Computed values

Formula  Symmetry  Method  Remark  Heat of formation [eV atom⁻¹]
tetragonal Pt5NiGeSi2  I-4m2, no. 119  PET-OMat-S (machine-learned potential)  -  -0.6
Cs2PdF3I  Amm2  GGA-PBEsol  -  -1.9
trigonal TiVS4  P-3m1, no. 164  DFT-LDA  doubtful  -1.3
monoclinic ZrGeO4  P2_1/c, no. 14  GGA-PBEsol  -  -2.6
orthorhombic IrGa2O6  Pnnm, no. 58  DFT-LDA  doubtful: it includes the strain energy of another functional's geometry  -1.7
TaFeNi2  I4/mmm  BEEF-vdW  -  -0.2
Na6CuS4  P63mc  GGA-PBEsol  -  -0.9
orthorhombic Mg2SbP3  Cmc2_1, no. 36  rVV10  doubtful: it includes the strain energy of another functional's geometry  -0.3